DFT results

Q: What does PBEsol give for the Y3AsS2(100) surface (Immm, No. 71) (7.9 Å thick film)?
A: The surface energy σ is 1.29 J m-2.

Q: What does HSE06 give for the K2PdS2(100) surface (Pbam, No. 55) (10.2 Å thick film)?
A: The surface energy σ is 0.56 J m-2.

Q: What does PET-OMat-S (machine-learned potential) give for the Mg2NiAg(110) surface (P4/mmm, No. 123) (6.5 Å thick film)?
A: The surface energy σ is 1.00 J m-2.

Task: estimate the rVV10 result for the (010) surface of Li2Ba2ZrS5 (C2/m) (6.0 Å film) (remark: doubtful: it includes the strain energy of another functional's geometry).
Answer: surface energy σ 0.90 J m-2

Q: What does HSE06 give for the Ta4Mn(110) surface (I4/m, No. 87) (15.3 Å thick film) (remark: doubtful: it includes the strain energy of another functional's geometry)?
A: The surface energy σ is 2.93 J m-2.

Task: estimate the PBEsol result for the Sc4PdIn3(110) surface (P4/mmm, No. 123) (9.3 Å thick film).
Answer: surface energy σ 1.19 J m-2

Task: estimate the PET-OMAD-S (machine-learned potential) result for the (100) surface of ScHfIr2 (I4/mmm) (6.6 Å film).
Answer: surface energy σ 1.92 J m-2

Task: estimate the r2SCAN+rVV10 result for the famatinite-type InGa3N4(100) surface (4.6 Å thick film) (remark: doubtful: it includes the strain energy of another functional's geometry).
Answer: surface energy σ 2.52 J m-2